Simulation summary

rev-vdW-DF2 run on Cd3ZnTe4 [P3m1] finished: computed smallest direct gap = 0.432 eV